Computed values

grain-boundary diffusion of C along the Σ11 (113)[1-10] symmetric tilt boundary of fcc Cu | RPBE (remark: the same calculation in r2SCAN missed its lab check) | energy of substitutional C above the most favourable C configuration there 0.86 eV | energy of interstitial C above the most favourable C configuration there 0.00 eV